DFT results

Calculations on Ac2ScVO6 (space group P21/c) with r2SCAN+U shifted to the HSE06 gap yield a RI (long-wavelength limit) of 2.08, an electronic contribution to the dielectric constant of 4.34, a n(589 nm) of 2.12, a double refraction at long wavelengths of 0.047, a Δn at 589 nm of 0.053 and an Abbe number of 34.